Ti2Cd4N (space group P-3m1)
functional: DFT-r2SCAN
energy of formation: -0.7 eV/atom

orthorhombic Al2N3Sc (space group #36)
functional: DFT-r2SCAN
energy of formation: -1.7 eV/atom

rhombohedral rubidium lead fluoride (space group #161)
functional: DFT-r2SCAN
energy of formation: -2.7 eV/atom

tetragonal SeSiTh (space group #139)
functional: r2SCAN+rVV10
energy of formation: -1.4 eV/atom